First-principles data

SnTe3 [P4/mmm] was studied in optB86b-vdW, where its near-Fermi-level density of states (DOS, window half-width ≈ 0.4 eV) equals 0.480 states/eV per atom.
Within r²SCAN+rVV10, the point defect Sn(Si) (3-fold site) in ScRhNiSi3 [C2/m] (1 in every 24 substituted) is found to have a near-Fermi-level density of states (DOS, window half-width ≈ 0.4 eV) of 0.349 states/eV per atom.
Sr4Cu15AgAs8 [Cm] was studied in GGA-PBEsol, where its near-Fermi-level density of states (DOS, window half-width ≈ 0.4 eV) equals 0.252 states/eV per atom.
Within HISS, the point defect V(O)× (site 1 of 4) in Cu2ZnO4 [R3m] (supercell of 28 atoms) is found to have a near-Fermi-level density of states (DOS, window half-width ≈ 0.4 eV) of 0.224 states/eV per atom.
La3Pd2Sn4 [C2/m] was studied in GGA-PBEsol, where its near-Fermi-level density of states (DOS, window half-width ≈ 0.4 eV) equals 0.603 states/eV per atom.
Within LDA, TaSiTe [P4/nmm] is found to have a near-Fermi-level density of states (DOS, window half-width ≈ 0.4 eV) of 0.436 states/eV per atom.
Within rev-vdW-DF2, the point defect W(Nb)× (site 3 of 3) in a sheet of Nb3WSe8 (supercell of 36 atoms) is found to have a near-Fermi-level density of states (DOS, window half-width ≈ 0.4 eV) of 0.550 states/eV per atom.
Within HISS, the point defect Mg(Bi) (8-fold site) in CaRhBi2 [P4/nmm] (1 in every 16 substituted) is found to have a near-Fermi-level density of states (DOS, window half-width ≈ 0.4 eV) of 0.448 states/eV per atom.
Au3Zn5Cu3 [Cm] was studied in r²SCAN+SOC, where its near-Fermi-level density of states (DOS, window half-width ≈ 0.4 eV) equals 0.252 states/eV per atom.
Within HSE06, the point defect V(Ni)× in Y2RuNi [Fm-3m] (supercell of 32 atoms) is found to have a near-Fermi-level density of states (DOS, window half-width ≈ 0.4 eV) of 0.421 states/eV per atom.
Cr3As [Pm-3n] was studied in BLYP, where its near-Fermi-level density of states (DOS, window half-width ≈ 0.4 eV) equals 0.896 states/eV per atom.
Within r²SCAN+D3(BJ)-ATM, As substituting for S in AgCu2GaS4 [I-42m] (1 in 16) is found to have a near-Fermi-level density of states (DOS, window half-width ≈ 0.4 eV) of 0.575 states/eV per atom.
Within OFR2, Ba3Mg4Au4 [Immm] is found to have a near-Fermi-level density of states (DOS, window half-width ≈ 0.4 eV) of 0.558 states/eV per atom.
Mn substituting for Nb in L12 NbRu3 [Pm-3m] (1 in 8) was studied in HSE06 (remark: doubtful: the cells may be in different spin or electronic states, so their differences needn't come from the stated change), where its near-Fermi-level density of states (DOS, window half-width ≈ 0.4 eV) equals 0.771 states/eV per atom.
Within GAM, MnFe2Rh9 [P4/mmm] (remark: not the ground state) is found to have a near-Fermi-level density of states (DOS, window half-width ≈ 0.4 eV) of 1.235 states/eV per atom, a spin polarization P close to the Fermi level of 11.49 % and a highest spin moment of any atom of 3.739 Bohr magnetons.
The point defect As(Ge) (9-fold site) in WCoGe [P31m] (1 in every 9 substituted) was studied in HSE06 (remark: doubtful: the cells may be in different spin or electronic states, so their differences needn't come from the stated change), where its near-Fermi-level density of states (DOS, window half-width ≈ 0.4 eV) equals 0.414 states/eV per atom, its spin polarization P close to the Fermi level equals -21.76 % and its total magnetization of the cell equals 12.53 Bohr magnetons.
Sn4GeSi3 [R3m] was studied in HSE06, where its near-Fermi-level density of states (DOS, window half-width ≈ 0.4 eV) equals 0.127 states/eV per atom.
The point defect V(Ru)× (4-fold site) in ScRu6P4 [P-6m2] (supercell of 33 atoms) was studied in AM05, where its near-Fermi-level density of states (DOS, window half-width ≈ 0.4 eV) equals 0.527 states/eV per atom.
Within HSE06, La4Pt3Ni [Pmm2] is found to have a near-Fermi-level density of states (DOS, window half-width ≈ 0.4 eV) of 0.634 states/eV per atom.
The point defect V(Pa)× in PaP2 (protactinium diphosphide) [P4/nmm] (supercell of 24 atoms) was studied in HSE06, where its near-Fermi-level density of states (DOS, window half-width ≈ 0.4 eV) equals 0.322 states/eV per atom.
Within vdW-DF2, the point defect I(Se) (site 1 of 2) in Zr6C2NSe3 [C2/m] (1 in every 9 substituted) is found to have a near-Fermi-level density of states (DOS, window half-width ≈ 0.4 eV) of 0.422 states/eV per atom.
Within GGA-PBEsol, the point defect Fe(Co) in MgCo2P2 [I4/mmm] (1 in every 10 substituted) is found to have a near-Fermi-level density of states (DOS, window half-width ≈ 0.4 eV) of 0.541 states/eV per atom.
Within HSE06, a neutral Co vacancy in Co2PtNiAl4 [R-3m] (32-atom cell) is found to have a near-Fermi-level density of states (DOS, window half-width ≈ 0.4 eV) of 0.227 states/eV per atom, a spin polarization P close to the Fermi level of 12.32 %, a total magnetization of the cell of 9.548 Bohr magnetons and a highest spin moment of any atom of 1.560 Bohr magnetons.
Zn substituting for Pd in δ-Pd2Al3 [P-3m1] (1 in 18) was studied in mBEEF, where its near-Fermi-level density of states (DOS, window half-width ≈ 0.4 eV) equals 0.227 states/eV per atom.
The point defect Bi(Sn) in A15 Ta3Sn (25% Bi substitution) was studied in optB88-vdW, where its near-Fermi-level density of states (DOS, window half-width ≈ 0.4 eV) equals 0.939 states/eV per atom.
Sr2Au3Sn4Ge [C222] was studied in OFR2, where its near-Fermi-level density of states (DOS, window half-width ≈ 0.4 eV) equals 0.347 states/eV per atom.
Within r²SCAN, IrCoCuSi [F-43m] is found to have a near-Fermi-level density of states (DOS, window half-width ≈ 0.4 eV) of 0.560 states/eV per atom.
The point defect Au(Pd) (site 1 of 4) in Pt3Pd7 [P-1] (1 in every 21 substituted) was studied in r²SCAN, where its near-Fermi-level density of states (DOS, window half-width ≈ 0.4 eV) equals 1.554 states/eV per atom.
Ta3Nb3W4Mo2 [I4/mmm] was studied in GGA-PBEsol, where its near-Fermi-level density of states (DOS, window half-width ≈ 0.4 eV) equals 0.720 states/eV per atom and its alloy formation enthalpy from the P4/mmm parent compounds Ta3W2Mo and Nb3W2Mo equals 0.094 meV per atom.
Within r²SCAN+D4, BaZn2Bi2 [I4/mmm] is found to have a near-Fermi-level density of states (DOS, window half-width ≈ 0.4 eV) of 0.251 states/eV per atom.
Within LDA, the point defect Zr(Sc) in ScMnRh2 [P4/mmm] (1 in every 8 substituted) is found to have a near-Fermi-level density of states (DOS, window half-width ≈ 0.4 eV) of 0.520 states/eV per atom, a spin polarization P close to the Fermi level of 39.13 %, a total magnetization of the cell of 34.98 Bohr magnetons and a highest spin moment of any atom of 3.765 Bohr magnetons.
Within r²SCAN+D4, the point defect La(Ba) in BaAu2In [R-3m] (1 in every 8 substituted) is found to have a near-Fermi-level density of states (DOS, window half-width ≈ 0.4 eV) of 0.561 states/eV per atom.